DFT results

- hydroxylated monoclinic ZrO2(-111), with 4.5 bridging OH per nm², surface Zr atom (bonded to 8 O; 1.9 Å below the adsorbate-free surface's top heavy atom) beside intact adsorbed BCl3, coverage 0.75 per nm²: r2SCAN+rVV10 (remark: a bond of the surface opens) Zr-O bond length (min) 2.08 angstrom, maximum Zr–O bond length 2.32 angstrom